First-principles data

MgO(100) (bare), band of the symmetric N-C stretch of CH3 bonded to N (one mode per cell) at the reacting site after the step SiMe3(NMe2) → SiMe3* + NMe2*, slab model with a cell area of 1.4 nm² | rev-vdW-DF2 (remark: the product may have lower forms) | mean length of the stretching bonds 1.441 Å
clean Ge(001)-2×1, band of the Ge-H stretch of GeH bonded to three Ge (one mode per cell) at the reacting site after the step AsH3(g) → AsH2* + H* (at the two atoms of one dimer (bare Ge and bare Ge)), 2.6 nm² cell | PBEsol (remark: the product may have lower forms) | mean length of the stretching bonds 1.551 Å
hydroxylated α-Al$_2$O$_3$(0001) (15.3 bridging OH/nm²), band of the symmetric C-H stretch of CH2 bonded to C and Ru (2 modes per cell) at the reacting site after the step Ru(dmbd)(CO)3 → Ru(dmbd)(CO)2* + CO (dmbd = 2,3-dimethylbutadiene), slab model with a cell area of 1.4 nm² | r2SCAN+rVV10 (remark: the product may have lower forms) | mean length of the stretching bonds 1.089 Å | Cartesian force constant between the bond's two atoms (along the bond) 31.2 eV/Å²
2×1-reconstructed (001) face of Si$_{0.5}$Ge$_{0.5}$ otherwise covered with hydrogen, band of the symmetric Ge-H stretch of GeH3 bonded to Si (2 modes per cell) at the reacting site after the step Ge2H6(g) → GeH3* + GeH3* (at the two atoms of one dimer (bare Si and bare Si)), slab model with a cell area of 2.5 nm² | rev-vdW-DF2 (remark: the product may have lower forms) | mean length of the stretching bonds 1.543 Å
adsorbate-free Pt(111), band of the symmetric Mo-Cl stretch of Cl bonded to Mo (one mode per cell) at the reacting site after the step MoO2Cl2 → MoOCl2* + O*, slab model with a cell area of 1.1 nm² | PBEsol (remark: the product may have lower forms) | mean length of the stretching bonds 2.265 Å
amorphous HfO$_2$ surface carrying 6.7 × 10¹⁴ OH/cm², band of the Hf-O stretch of OH bonded to two Hf (one mode per cell) at the reacting site after the step O-H* + HfCl4 → O-HfCl3* + HCl, slab model with a cell area of 1.2 nm² | rev-vdW-DF2 (remark: one small patch, and a learned potential made the glass; the product may have lower forms) | mean length of the stretching bonds 2.111 Å
amorphous SiO$_2$ surface carrying 4.1 × 10¹⁴ OH/cm², band of the Hf-N stretch of N bonded to two C and Hf (mixed with the rock of CH3 bonded to C; the higher in wavenumber of 2 such; one mode per cell) at the reacting site before the step O-H* + O-Hf(NEtMe)3* → (O)2Hf(NEtMe)2* + HNEtMe (earlier: Hf(NEtMe)4 binds at O-H and loses NEtMe as HNEtMe), slab model with a cell area of 1.5 nm² | rev-vdW-DF2 (remark: one small patch, and a learned potential made the glass) | mean length of the stretching bonds 2.016 Å
(OH + H)/AlN(10$\bar{1}$0) at full coverage (one OH atop each surface Al, one H atop each surface N), band of the Al-O stretch of OH bonded to Al and Mo (one mode per cell) at the reacting site after the step O-H* + MoO2Cl2 → O-MoO2Cl* + HCl, slab model with a cell area of 0.9 nm² | PBEsol (remark: the product may have lower forms) | mean length of the stretching bonds 1.763 Å
adsorbate-free Rh(111), band of the symmetric Rh-O stretch of O bonded to three Rh (one mode per cell) at the reacting site after the step OMe* → O* + CH3* (earlier: OMe is adsorbed alone), slab model with a cell area of 1.0 nm² | rev-vdW-DF2 (remark: the product may have lower forms) | mean length of the stretching bonds 2.000 Å
Si(100)-(2×1):H,NH$_2$ (one of each per dimer, NH$_2$ at the same end of every dimer in a row), band of the symmetric N-H stretch of NH2 bonded to Hf and Si (one mode per cell) at the reacting site after the step N-H* + Hf(NEtMe)4 → N-Hf(NEtMe)3* + HNEtMe, slab model with a cell area of 1.2 nm² | r2SCAN+rVV10 (remark: the product may have lower forms) | mean length of the stretching bonds 1.021 Å | Cartesian force constant between the bond's two atoms (along the bond) 38.7 eV/Å²
hydroxylated hexagonal La$_2$O$_3$(0001) surface with 10.0 OH/nm², band of the Hf-O stretch of OH bonded to Hf and two La (mixed with the skeletal bend at La bonded to eight O; one mode per cell) at the reacting site after the step O-HfCl3* + H2O → O-HfCl2(OH)* + HCl (earlier: HfCl4 binds at O-H and loses Cl as HCl), slab model with a cell area of 1.2 nm² | r2SCAN+rVV10 (remark: one of several forms of this termination; the product may have lower forms) | mean length of the stretching bonds 2.098 Å | Cartesian force constant between the bond's two atoms (along the bond) 7.4 eV/Å²
amorphous InGaZnO$_4$ surface carrying 6.9 × 10¹⁴ OH/cm², band of the O-H stretch of hydrogen-bonded OH bonded to Ga and In (the higher in wavenumber of 2 such; one mode per cell) at the reacting site before the step O-SiH2(NEt2)* + H2O → O-SiH2(OH)* + HNEt2 (earlier: SiH2(NEt2)2 binds at O-H and loses NEt2 as HNEt2), slab model with a cell area of 1.2 nm² | rev-vdW-DF2 (remark: one small patch, and a learned potential made the glass) | mean length of the stretching bonds 0.994 Å